PBEsol+DMFT predicts that monoclinic Sc$_{2}$Pt$_{7}$RhIn$_{6}$ (Pm, monoclinic) has a largest long-lived d-shell local moment in the paramagnetic state of 0.065 μ_B, a largest instantaneous d-shell moment m$_{inst}$ of 1.137 μ_B and a m*/m$_{band}$ of 1.018. PBEsol+DMFT predicts that arsenic on the manganese site in Heusler Co$_{2}$MnGa (Fm$\bar{3}$m, cubic) (25% As) has a largest long-lived d-shell local moment in the paramagnetic state of 3.412 μ_B and a largest instantaneous d-shell moment m$_{inst}$ of 3.593 μ_B. PBEsol+DMFT gives a neutral missing bismuth atom (site 2 of 3) in monoclinic Cu$_{2}$Bi$_{5}$O$_{12}$ (C2/m, monoclinic) (38-atom cell) a largest long-lived d-shell local moment in the paramagnetic state of 0.606 μ_B and a largest instantaneous d-shell moment m$_{inst}$ of 1.007 μ_B. PBEsol+DMFT gives gold on the ruthenium site in cubic Ba$_{2}$RuIrGa$_{6}$ (Fm$\bar{3}$m, cubic) (1 in 4) a largest long-lived d-shell local moment in the paramagnetic state of 0.074 μ_B and a largest instantaneous d-shell moment m$_{inst}$ of 1.430 μ_B. PBEsol+DMFT predicts that cubic VMnRuZn (F$\bar{4}$3m, cubic) has a largest long-lived d-shell local moment in the paramagnetic state of 2.123 μ_B and a largest instantaneous d-shell moment m$_{inst}$ of 2.759 μ_B. PBEsol+DMFT gives tetragonal MnGaGe (P4/nmm, tetragonal) a largest long-lived d-shell local moment in the paramagnetic state of 2.446 μ_B and a largest instantaneous d-shell moment m$_{inst}$ of 2.925 μ_B. PBEsol+DMFT gives a (110)-oriented surface of cubic LiTaCoAl (F$\bar{4}$3m, cubic) (4.2 Å film) a largest long-lived d-shell local moment in the paramagnetic state of 0.234 μ_B, a largest instantaneous d-shell moment m$_{inst}$ of 1.432 μ_B and a m*/m$_{band}$ of 1.135. PBEsol+DMFT predicts that a (11$\bar{2}$0)-oriented surface of trigonal CsFeGaF$_{6}$ (P312, trigonal) (10.8 Å film) has a largest long-lived d-shell local moment in the paramagnetic state of 3.926 μ_B and a largest instantaneous d-shell moment m$_{inst}$ of 3.935 μ_B. PBEsol+DMFT gives Zn substituting for Cu in BaLaCuO4 (I4mm) (1 in 5) a largest long-lived d-shell local moment in the paramagnetic state of 0.173 μ_B and a largest instantaneous d-shell moment m$_{inst}$ of 0.912 μ_B. PBEsol+DMFT predicts that the neutral Ag vacancy (VAg) (site 1 of 2) in Ag2MnAlS4 (I-4) (32-atom cell) has a largest long-lived d-shell local moment in the paramagnetic state of 4.305 μ_B and a largest instantaneous d-shell moment m$_{inst}$ of 4.383 μ_B. PBEsol+DMFT gives manganese on the iron site (site 2 of 2) in triclinic LiFeO$_{3}$ (P1, triclinic) (1 in 6) (remark: not the ground state) a largest long-lived d-shell local moment in the paramagnetic state of 2.781 μ_B and a largest instantaneous d-shell moment m$_{inst}$ of 3.057 μ_B. PBEsol+DMFT predicts that a (110)-oriented surface of tetragonal CrIr (P4/mmm, tetragonal) (5.6 Å film) has a largest long-lived d-shell local moment in the paramagnetic state of 2.609 μ_B and a largest instantaneous d-shell moment m$_{inst}$ of 3.174 μ_B.